crystal & system & theory & remark & result \\
\hline
CH₃N(C)CH₂CNCH₃* dissociation to CH₃N(C)CH₂CNCH₂* + H* at the (0001) surface of cobalt & - & harmonic transition-state theory on optB88-vdW//rev-vdW-DF2 & the same calculation in rev-vdW-DF2 missed its lab check on barriers & log10 of the forward rate constant in s⁻¹ at 200 °C 2.1; log10 of the forward rate constant in s⁻¹ at 300 °C 4.0; log10 of the forward rate constant in s⁻¹ at 400 °C 5.3; log10 of the reverse rate constant in s⁻¹ at 300 °C, per site at unit coverages 7.7 \\
CHCHCH(O)CHCCC* + O* -> CCHCH(O)CHCCC* + OH* on Ru (101̄1) & - & harmonic transition-state theory on RPBE//rev-vdW-DF2 & a much lower path may exist & log10(kf/s⁻¹) at 200 °C, per site at unit coverages -2.4; log10(kf/s⁻¹) at 300 °C, per site at unit coverages 0.4; log10(kf/s⁻¹) at 400 °C, per site at unit coverages 2.3; log10 of the reverse rate constant in s⁻¹ at 300 °C, per site at unit coverages -0.7 \\
SiH₂N(CH₃)₂* → SiHN(CH₃)₂* + H* on C49 TiSi₂(021) (Si-terminated, a < c < b setting) & - & harmonic transition-state theory on rev-vdW-DF2 & this method missed its lab check on barriers & log10 of the forward rate constant in s⁻¹ at 200 °C 10.0; log10 of the forward rate constant in s⁻¹ at 300 °C 10.6; log10 of the forward rate constant in s⁻¹ at 400 °C 11.0; log10 of the reverse rate constant in s⁻¹ at 300 °C, per site at unit coverages 7.0 \\
SiH₃* dissociation to SiH₂* + H* at the (111) surface of iridium & - & harmonic transition-state theory on r2SCAN+rVV10//rev-vdW-DF2 & the same calculation in rev-vdW-DF2 missed its lab check on barriers; no saddle was found on the path & log10 of the forward rate constant in s⁻¹ at 200 °C 13.0; log10 of the forward rate constant in s⁻¹ at 300 °C 13.1; log10 of the forward rate constant in s⁻¹ at 400 °C 13.1; log10 of the reverse rate constant in s⁻¹ at 300 °C, per site at unit coverages 3.0 \\
reaction Co(tmeda)* → Co(CH3N(CH2)CH2CH2N(CH3)CH3)* + H* on Al/Co-terminated CoAl(110) & tmeda: tetramethylethylenediamine & harmonic transition-state theory on RPBE//rev-vdW-DF2 & may include the slab's own magnetism; the program warned about an electronic state & log10 of the forward rate constant in s⁻¹ at 200 °C 1.7; log10 of the forward rate constant in s⁻¹ at 300 °C 3.6; log10 of the forward rate constant in s⁻¹ at 400 °C 5.0 \\
SiH₂F* dissociation to SiH₂* + F* at the (321) surface of molybdenum & - & harmonic transition-state theory on r2SCAN+rVV10//rev-vdW-DF2 & the same calculation in rev-vdW-DF2 missed its lab check on barriers & log10 of the forward rate constant in s⁻¹ at 200 °C 5.0; log10 of the forward rate constant in s⁻¹ at 300 °C 6.5; log10 of the forward rate constant in s⁻¹ at 400 °C 7.5; log10 of the reverse rate constant in s⁻¹ at 300 °C, per site at unit coverages 2.2 \\
CH₂CC* → CHCC* + H* on the Si-terminated NiSi₂(111) surface & - & harmonic transition-state theory on r2SCAN+rVV10//rev-vdW-DF2 & the same calculation in rev-vdW-DF2 missed its lab check on barriers & log10 of the forward rate constant in s⁻¹ at 200 °C -3.5; log10 of the forward rate constant in s⁻¹ at 300 °C -0.6; log10 of the forward rate constant in s⁻¹ at 400 °C 1.5; log10 of the reverse rate constant in s⁻¹ at 300 °C, per site at unit coverages 3.2 \\
dissociation step *Al(CH₃)₃ → *Al(CH₃)₂ + *CH₃ on the (111) facet of Rh & - & harmonic transition-state theory on RPBE//rev-vdW-DF2 & - & log10 of the forward rate constant in s⁻¹ at 200 °C 12.1; log10 of the forward rate constant in s⁻¹ at 300 °C 12.1; log10 of the forward rate constant in s⁻¹ at 400 °C 12.1; log10 of the reverse rate constant in s⁻¹ at 300 °C, per site at unit coverages 10.2; reactive sticking coefficient at 300 °C (log10) 0.0 \\
dissociation of adsorbed IrF into adsorbed Ir and adsorbed F on Al/Ir-terminated IrAl(110) & - & harmonic transition-state theory on r2SCAN+rVV10//rev-vdW-DF2 & the same calculation in rev-vdW-DF2 missed its lab check on barriers & log10 of the forward rate constant in s⁻¹ at 200 °C 1.5; log10 of the forward rate constant in s⁻¹ at 300 °C 3.4; log10 of the forward rate constant in s⁻¹ at 400 °C 4.8; log10 of the reverse rate constant in s⁻¹ at 300 °C, per site at unit coverages 6.2 \\
I loss from SiIOC(CH₃)(CHC(CH₃)(O))* to form SiOC(CH₃)(CHC(CH₃)(O))* + I* on PtSi(011) (Si-terminated, axis convention b < a < c) & - & harmonic transition-state theory on r2SCAN+rVV10//rev-vdW-DF2 & the same calculation in rev-vdW-DF2 missed its lab check on barriers & log10 of the forward rate constant in s⁻¹ at 200 °C 8.5; log10 of the forward rate constant in s⁻¹ at 300 °C 9.2; log10 of the forward rate constant in s⁻¹ at 400 °C 9.7; log10 of the reverse rate constant in s⁻¹ at 300 °C, per site at unit coverages 9.2 \\
dissociation of adsorbed HCN into CH* and N* on Si-terminated t-WSi₂(112) (tetragonal) & - & harmonic transition-state theory on RPBE//rev-vdW-DF2 & the surface itself rearranges & log10 of the forward rate constant in s⁻¹ at 200 °C 3.6; log10 of the forward rate constant in s⁻¹ at 300 °C 5.3; log10 of the forward rate constant in s⁻¹ at 400 °C 6.5; log10 of the reverse rate constant in s⁻¹ at 300 °C, per site at unit coverages -3.5; reactive sticking coefficient at 300 °C (log10) -5.4 \\
reaction RhH(PF₃)₄* + H* → Rh(PF₃)₄* + H₂* on the Al/Rh-terminated RhAl(110) surface & - & harmonic transition-state theory on RPBE//rev-vdW-DF2 & the barrier may be too low, as DFT didn't follow the whole path & log10(kf/s⁻¹) at 200 °C, per site at unit coverages 4.8; log10(kf/s⁻¹) at 300 °C, per site at unit coverages 6.4; log10(kf/s⁻¹) at 400 °C, per site at unit coverages 7.5; log10 of the reverse rate constant in s⁻¹ at 300 °C, per site at unit coverages 9.8 \\
reaction MoF6* + Si* → MoF5* + SiF* on Si-terminated hexagonal MoSi2(10-11) & - & harmonic transition-state theory on optB88-vdW//rev-vdW-DF2 & the same calculation in rev-vdW-DF2 missed its lab check on barriers; the surface itself rearranges; a lower path, on which other bonds change too, may exist; only an estimate, as no saddle converged; further bonds break past the saddle & log10(kf/s⁻¹) at 200 °C, per site at unit coverages 0.8; log10(kf/s⁻¹) at 300 °C, per site at unit coverages 2.9; log10(kf/s⁻¹) at 400 °C, per site at unit coverages 4.4; log10 of the reverse rate constant in s⁻¹ at 300 °C, per site at unit coverages -3.2 \\
CCO* dissociation to C2* + O* at the (111) surface of nickel & - & harmonic transition-state theory on r2SCAN+rVV10//rev-vdW-DF2 & the same calculation in rev-vdW-DF2 missed its lab check on barriers & log10 of the forward rate constant in s⁻¹ at 200 °C -10.6; log10 of the forward rate constant in s⁻¹ at 300 °C -6.7; log10 of the forward rate constant in s⁻¹ at 400 °C -3.9; log10 of the reverse rate constant in s⁻¹ at 300 °C, per site at unit coverages -3.5 \\
the reaction Al(CH3)2* + Ti(CH3)Cl3* → Al(CH3)2Cl* + Ti(CH3)Cl2* on Al-terminated γ-TiAl(110) & - & harmonic transition-state theory on rev-vdW-DF2 & this method missed its lab check on barriers; only an estimate, as no saddle converged & log10(kf/s⁻¹) at 200 °C, per site at unit coverages 7.6; log10(kf/s⁻¹) at 300 °C, per site at unit coverages 8.4; log10(kf/s⁻¹) at 400 °C, per site at unit coverages 8.9; log10 of the reverse rate constant in s⁻¹ at 300 °C, per site at unit coverages 9.5 \\
SiHI₂_ad → SiHI_ad + I_ad on IrSi (011) (Si-terminated, axes b < a < c) & - & harmonic transition-state theory on RPBE//rev-vdW-DF2 & - & log10 of the forward rate constant in s⁻¹ at 200 °C 11.6; log10 of the forward rate constant in s⁻¹ at 300 °C 11.9; log10 of the forward rate constant in s⁻¹ at 400 °C 12.0; log10 of the reverse rate constant in s⁻¹ at 300 °C, per site at unit coverages 7.3 \\
SiHF₂* → SiHF* + F* on the Si-terminated NbSi₂(101̄2) surface & - & harmonic transition-state theory on optB88-vdW//rev-vdW-DF2 & the same calculation in rev-vdW-DF2 missed its lab check on barriers & log10 of the forward rate constant in s⁻¹ at 200 °C 8.3; log10 of the forward rate constant in s⁻¹ at 300 °C 9.0; log10 of the forward rate constant in s⁻¹ at 400 °C 9.5 \\
AlCl₃ + ScI₃ → AlCl₃I + ScI₂ reaction with all species adsorbed on Al/Sc-terminated Al₃Sc(111) & - & harmonic transition-state theory on r2SCAN+rVV10//rev-vdW-DF2 & the same calculation in rev-vdW-DF2 missed its lab check on barriers; only an estimate, as no saddle converged; further bonds break past the saddle & log10(kf/s⁻¹) at 200 °C, per site at unit coverages -1.6; log10(kf/s⁻¹) at 300 °C, per site at unit coverages 1.0; log10(kf/s⁻¹) at 400 °C, per site at unit coverages 2.8; log10 of the reverse rate constant in s⁻¹ at 300 °C, per site at unit coverages 13.1 \\
scission of surface-bound CH₃CH into surface-bound CH₃ and CH on the Ni/Si termination of NiSi(111) & - & harmonic transition-state theory on optB88-vdW//rev-vdW-DF2 & the same calculation in rev-vdW-DF2 missed its lab check on barriers & log10 of the forward rate constant in s⁻¹ at 200 °C -7.8; log10 of the forward rate constant in s⁻¹ at 300 °C -4.2; log10 of the forward rate constant in s⁻¹ at 400 °C -1.6; log10 of the reverse rate constant in s⁻¹ at 300 °C, per site at unit coverages -9.1 \\
Langmuir–Hinshelwood step Al(N(CH₃)₂)2* + TiBr₄* → Al(N(CH₃)₂)2Br* + TiBr₃* on the Al-terminated Al₃Ti(110) slab & - & harmonic transition-state theory on optB88-vdW//rev-vdW-DF2 & the same calculation in rev-vdW-DF2 missed its lab check on barriers; the program warned about an electronic state & log10(kf/s⁻¹) at 200 °C, per site at unit coverages 8.3; log10(kf/s⁻¹) at 300 °C, per site at unit coverages 9.0; log10(kf/s⁻¹) at 400 °C, per site at unit coverages 9.5; log10 of the reverse rate constant in s⁻¹ at 300 °C, per site at unit coverages 8.2 \\
the reaction Mo(NH)I2* → Mo(HI)NI* on Mo/N-terminated β-Mo2N(001) & - & harmonic transition-state theory on rev-vdW-DF2 & this method missed its lab check on barriers; the program warned about an electronic state; only an estimate, as no saddle converged; a reactant or product has no intact minimum & log10 of the forward rate constant in s⁻¹ at 200 °C -11.7; log10 of the forward rate constant in s⁻¹ at 300 °C -7.2; log10 of the forward rate constant in s⁻¹ at 400 °C -4.1 \\
CHCHCHCHCH* + O* -> CHCHCHCHC* + OH* on W (110) & - & harmonic transition-state theory on optB88-vdW//rev-vdW-DF2 & the same calculation in rev-vdW-DF2 missed its lab check on barriers & log10(kf/s⁻¹) at 200 °C, per site at unit coverages 0.7; log10(kf/s⁻¹) at 300 °C, per site at unit coverages 2.9; log10(kf/s⁻¹) at 400 °C, per site at unit coverages 4.4; log10 of the reverse rate constant in s⁻¹ at 300 °C, per site at unit coverages 8.5 \\
the reaction CH3CH(CH3)NC(CH3)NC(CH2)CH3* → CH3CH(CH3)NC(CH3)NC(CH)CH3* + H* on Al/Ni-terminated NiAl(110) & - & harmonic transition-state theory on optB88-vdW//rev-vdW-DF2 & the same calculation in rev-vdW-DF2 missed its lab check on barriers & log10 of the forward rate constant in s⁻¹ at 200 °C 6.6; log10 of the forward rate constant in s⁻¹ at 300 °C 7.9; log10 of the forward rate constant in s⁻¹ at 400 °C 8.8; log10 of the reverse rate constant in s⁻¹ at 300 °C, per site at unit coverages 5.7 \\
reaction Si(CH3)2(OCH(CH2N(CH3)2)(CH3))* → Si(CH3)(OCH(CH2N(CH3)2)(CH3))* + CH3* on Cu(111) & - & harmonic transition-state theory on r2SCAN+rVV10//rev-vdW-DF2 & the same calculation in rev-vdW-DF2 missed its lab check on barriers & log10 of the forward rate constant in s⁻¹ at 200 °C 2.3; log10 of the forward rate constant in s⁻¹ at 300 °C 4.3; log10 of the forward rate constant in s⁻¹ at 400 °C 5.7; log10 of the reverse rate constant in s⁻¹ at 300 °C, per site at unit coverages 8.8 \\
the reaction CH2C(CH2)NH* → CH2C(CH2)N* + H* on Al-terminated θ-CuAl2(001) & - & harmonic transition-state theory on RPBE//rev-vdW-DF2 & the surface itself rearranges & log10 of the forward rate constant in s⁻¹ at 200 °C -1.2; log10 of the forward rate constant in s⁻¹ at 300 °C 1.3; log10 of the forward rate constant in s⁻¹ at 400 °C 3.1; log10 of the reverse rate constant in s⁻¹ at 300 °C, per site at unit coverages 0.2 \\